Simulation summary

| formula | symmetry | case | theory | remark | top zone-centre optical mode [cm⁻¹] |
|---|---|---|---|---|---|
| Ti$_{6}$C (titanium carbide) | No. 162 | constrained to the Ti$_{6}$N lattice | GFN1-xTB (tight binding) | without LO-TO splitting | 463 |